{"formula": "tetragonal Sc3Os2Al", "sg": "P4/mmm", "xc": "r²SCAN", "Sc–Os nearest-neighbor distance [Å]": 2.72, "Sc–Al nearest-neighbor distance [Å]": 2.94}